| Formula | Theory | Shortest Si–Al bond length between adsorbate and surface [Å] | Shortest Si–Ru bond length between adsorbate and surface [Å] | Si–Si bond length in the adsorbate [Å] |
|---|---|---|---|---|
| Si2 adsorbed on Al-terminated RuAl(100) | rev-vdW-DF2 | 2.56 | 2.90 | 2.56 |